First-principles data

r²SCAN+rVV10//rev-vdW-DF2 run on adsorbed Nb(CH3O)5 + adsorbed H → adsorbed Nb(CH3O)4 + adsorbed CH3OH on Si-terminated NbSi2(10-12) (remark: this method puts whole depositions too far uphill) finished: ΔrE for separately adsorbed species = 0.89 eV
r²SCAN+rVV10 run on pristine α-Al2O3(0001), Cl atom (bonded to Al of the surface) of reacted SiHCl3 (split into Cl2HSi (on Al and O) and Cl (on Al)), at a coverage of 0.73/nm² (remark: other products may be lower) finished: d(Cl–Al_surf) = 2.15 Å, height above the topmost non-hydrogen atom of the adsorbate-free surface = 2.8 Å
RPBE//rev-vdW-DF2 run on Ni2Si in Pnma, (111) surface, outer planes as cut: Si/Si/Ni2/Si at depths of 0.0/0.2/0.4/0.6 Å, axes: 5.0 × 3.7 × 7.0 Å (remark: not checked against measurements) finished: surface energy per unit area (at mid-range chemical potentials) = 1.76 J m⁻²
HSE06 run on monoclinic HfO2, Sr substitutional on Hf complexed with an interstitial H atom, overall spin moment 1 μB when the defect charge is -2, 0 μB when it is -3 (remark: one charge is never the lowest (negative U); the pair isn't bound at some charges; one vibration describes it poorly; the host also self-traps holes; such values missed their lab check) finished: photoluminescence linewidth at 0 K for recombination of a valence-band hole with the defect in charge state -3 = 0.49 eV
r²SCAN+rVV10//rev-vdW-DF2 run on an adlayer of NH3 on Si-terminated ZrSi2(021) (axes c < a < b), 0.92 nm² cell (remark: not checked against measurements) finished: mean energy of adsorption per adsorbed species at 1.1 nm⁻² (more negative = stronger binding, zero = unbound) = -1.02 eV, mean energy of adsorption per adsorbed species at 2.2 nm⁻² (more negative = stronger binding, zero = unbound) = -0.92 eV, mean energy of adsorption per adsorbed species at 3.3 nm⁻² (more negative = stronger binding, zero = unbound) = -0.82 eV, mean energy of adsorption per adsorbed species at 4.4 nm⁻² (more negative = stronger binding, zero = unbound) = -0.74 eV, mean energy of adsorption per adsorbed species at 5.5 nm⁻² (more negative = stronger binding, zero = unbound) = -0.64 eV, mean energy of adsorption per adsorbed species at 6.6 nm⁻² (more negative = stronger binding, zero = unbound) = -0.56 eV
r2SCAN run on a-InGaZnO4 (cooling rate 270 K/ps), Zn atom (bonded to 5 O; 2.51 Å from the defect) at interstitial H (charge +1; as a hydroxyl; nearest metals Zn at 2.5 Å, Zn at 2.5 Å, In at 2.7 Å, Ga at 3.0 Å and Ga at 3.0 Å) (remark: not checked against measurements; a learned potential made the glass; without the cell's charged background, about 0.2 eV higher per unit of positive charge; with the core hole its sign may differ) finished: Zn 1s binding energy shift in the initial-state approximation, relative to the Zn mean in the pristine film = 0.07 eV, defect-induced initial-state shift in the Zn 1s binding energy of the same atom = 0.39 eV
HSE06-D3(BJ)//r²SCAN+rVV10 run on H-terminated AlN(0001)-(2×2) with N adatoms, reaction AlCl3(g) + H* → AlCl2* + HCl(g) (exchange with a surface group; the molecule's Cl atom bonds to the surface group's H atom, and the rest of the molecule stays on the surface) at a surface N adatom, lateral cell area of 1.00 nm² (remark: not checked against measurements) finished: adsorption energy before reaction (negative if bound) = -2.27 eV, reaction energy from separated reactants to separated products = -0.18 eV
RPBE ΔSCF on r²SCAN+rVV10 geometries run on clean Rh(111) surface, Si atom (in ClSi; bonded to Cl, and to 3 Rh of the surface) of reacted SiH3Cl (split into ClSi (on Rh) and 3 × H (on Rh)), at a coverage of 1.01/nm² (remark: not checked against measurements; other products may be lower) finished: Si 2p3/2 binding energy shift relative to Si bonded to 3 H and Cl in gas-phase SiH3Cl, with the work function of the adsorbate-free surface added = -3.27 eV
r2SCAN run on vacancy-compensated Y-doped Hf0.5Zr0.5O2 (monoclinic, P21/c) with 12.5% Y on cation sites and 3.12% vacancies on O sites, epitaxially strained to the (001) plane of the polar phase at +2% biaxial strain, in its own lowest-energy orientation, single Hf14Zr14Y4O62 SQS (remark: not checked against measurements) finished: mean static dielectric constant at fixed strain = 18.6, strain-clamped static permittivity along the film normal, with both the long axis and the twofold axis in the plane of the film = 20.6, tr(ε∞)/3 = 4.54, smallest principal component of the clamped static dielectric tensor = 16.2, intermediate principal low-frequency dielectric constant at constant strain, ionic plus electronic = 18.8, maximum principal value of the clamped static dielectric tensor (constant strain) = 20.7
RPBE//rev-vdW-DF2 run on the reaction AlCpI* → Al(Cp)* + I* on Al/Ir-terminated IrAl(110) (remark: the saddle has no imaginary mode on a rigid slab; close to its periodic image, so may depend on the cell's size) finished: activation energy (Ea) relative to the adsorbed reactant state = 0.96 eV
r2SCAN run on ZrSi in Cmcm, Zr on Si's site paired with one Si vacancy (remark: this method missed its lab check on diffusion in compounds) finished: E_f,eff (300 °C, stoichiometric composition) = 5.76 eV
rev-vdW-DF2 run on reaction CoCp2* + O* → Co(cyclo[CCHCHCHCH])(Cp)* + OH* on Co(0001) (remark: this method puts whole depositions too far uphill) finished: ΔrE for separately adsorbed species = -1.31 eV
optB88-vdW//rev-vdW-DF2 run on reaction MoCp(CO)2(NO)* → MoCp(CO)(NO)* + CO* on Mo(321) (remark: this method puts whole depositions too far uphill) finished: ΔrE for separately adsorbed species = -0.18 eV
r2SCAN run on am-In2O3, In atom (bonded to 5 O; 3.29 Å from the defect) at interstitial H (charge -1; as a hydroxyl; nearest metals In at 2.6 Å, In at 2.7 Å, In at 2.7 Å, In at 3.2 Å and In at 3.2 Å) (remark: such values missed their lab check, which had only other elements; a learned potential made the glass; it may ionize in a larger cell; metals trap two of the electrons, and in HSE06 such forms are almost never as stable as charge +1; includes a lasting rearrangement of the glass) finished: ¹¹⁵In nuclear quadrupole coupling constant (C_Q) = 303 MHz, quadrupolar asymmetry = 0.33
PBEsol + dilute-defect thermodynamics with r²SCAN vibrations run on Al3Ni5 in Cmmm, orthorhombic, Al-site vacancy, site symmetry m2m, multiplicity 4, cell with a < b (remark: the same calculation in r2SCAN missed its lab check on diffusion in compounds) finished: base-10 logarithm of the equilibrium number of defects per lattice site at 400 °C in the stoichiometric compound = -15.4, lg cd at thermal equilibrium, 400 °C, +0.2 at.% Al off stoichiometry, cd per lattice site = -16.2, lg cd at thermal equilibrium, 400 °C, +0.2 at.% Ni off stoichiometry, cd per lattice site = -14.6
PBEsol on r²SCAN geometries run on Cu in Fm-3m, cubic, Mn_Cu at the (111) extrinsic stacking fault (remark: not checked against measurements) finished: segregation energy at the site closest to the fault plane (negative = bound) = -0.012 eV
harmonic transition-state theory on rev-vdW-DF2 run on reaction Ru(acac)* + O* → Ru* + CH3C(O)2CHC(CH3)O* on Ru(10-15), acac: acetylacetonate (remark: this method missed its lab check on barriers; a much lower path may exist) finished: log10 of the forward rate constant in site⁻¹ s⁻¹ at 200 °C and unit coverages = -13.3, log10 of the forward rate constant in site⁻¹ s⁻¹ at 300 °C and unit coverages = -8.7, log10 of the forward rate constant in site⁻¹ s⁻¹ at 400 °C and unit coverages = -5.5, log10 of the reverse rate coefficient in s⁻¹ per surface site at 300 °C, for unit coverages of the reacting species = 0.0
r²SCAN+rVV10 run on clean W(110) surface, reaction Hf(NMe2)4 → C8H23HfN4* + H* (by C-H scission; Hf(NMe2)4 = tetrakis(dimethylamido)hafnium) at a full inhibitor layer of hexamethyldisilazane (bound by SiMe3(NHSiMe3) → Si2C6H18N* + ½ H2; 2.0 per nm²), less one molecule per cell,, slab cell with a surface area of 1.48 nm² (remark: other bonds change too) finished: reacting C···H separation at the transition state = 1.46 Å, reacting H···W separation at the transition state = 1.84 Å, reacting C···W separation at the transition state = 2.50 Å
HISS run on interstitial H near the interface of SiO2 on the polar faces of GaN, 0.1 Å into the amorphous SiO2 from interface 2, the N face, (000-1), of GaN against SiO2, bonded to 1 N at charge +1, bonded to 1 Si at charge -1 (remark: one site in one model; a metastable level in HSE06; the H stays a proton, with its electrons on the stack's own atoms; the same calculation in HSE06 missed its lab check) finished: 0/-1 trap level above the GaN valence band edge = 3.08 eV
transition-state theory on HSE06-D3(BJ)//r²SCAN+rVV10 run on H/Si(100)-(2×1) at one H per dimer atom, reaction MoOF4 → MoOF4* (in which the surface's Si-H bond parts), 1.18 nm² slab cell, gas phase at 10 Pa (remark: r2SCAN+rVV10 missed its lab check on sticking probabilities; a higher saddle may lie on the way; a spin crossing wasn't calculated; an electron probably moves on adsorption; its electronic state is in doubt; the path was followed in a higher electronic state; with estimated vibrations) finished: log k (base 10, k in s⁻¹) for the surface reaction from the adsorbed state at 250 °C = 0.8
RPBE on rescaled r²SCAN geometries run on CoSi in P213, cubic, unsupported 1.75-nm-thick nanosheet with (100) faces, made, 32 atomic planes, top and bottom Co/Si-terminated and truncated 1.32 Å above the next Co/Si plane (remark: functionals differ widely on its moments) finished: density of states at the Fermi level = 0.438 states/(eV atom)
r²SCAN with HSE06 band edges + a polaron self-interaction correction run on β-Si3N4, In substitutional on Si (remark: the host's gap may be too narrow; this method missed its lab check) finished: transition level ε(0/-1) measured from the VBM = 1.04 eV, transition level ε(0/-1) measured down from the CBM = 4.73 eV
transition-state theory on ωB97M-V//r²SCAN+rVV10 run on OH-terminated 4H-SiC(0001) (one OH per surface Si atom), reaction OH* + BuSH → SBu* + H2O (BuSH = butanethiol), 0.98 nm² slab cell, gas phase at 10 Pa (remark: r2SCAN+rVV10 missed its lab check on sticking probabilities; a higher saddle may lie on the way; on the hexagonally stacked one of this polytype's two terraces) finished: Arrhenius activation energy referenced to the adsorbed state at 250 °C = 3.49 eV, log k (base 10, k in s⁻¹) for the surface reaction from the adsorbed state at 250 °C = -23.2, common logarithm of the rate coefficient for the reverse process (per second) at 250 °C = -11.6, log10 of the reaction probability per impingement at T = 250 °C = -35.9
DD-PBE0 on HSE06 geometries run on α-quartz SiO2 in P3221, Ge on Si's site next to Ge on Si's site, charge -1, spin 1/2, about C1 symmetry, nucleus: Si with 4 O at 1.58 to 1.63 Å, 3.2 Å from the atom with the most spin (remark: this charge is never the stable one) finished: net unpaired spin inside the atomic Voronoi polyhedron = 0.004 electrons